1. Ti-Nb-Co-Al compound Ti2Nb2CoAl7 (Imm2): r²SCAN volume 15.4 Å³/atom
2. Ni2RhAl5 (Imm2): r²SCAN volume 13.1 Å³/atom
3. Fe8Li3ZnGe4 (iron lithium zinc germanide) (I4/mmm): r²SCAN (remark: doubtful: it relaxed to a cell whose proportions differ from the given one's by over 8%) volume 14.4 Å³/atom
4. RbCuSe (rubidium copper selenide) (P63/mmc): PET-MAD-S 1.6 (machine-learned potential) volume 26.2 Å³/atom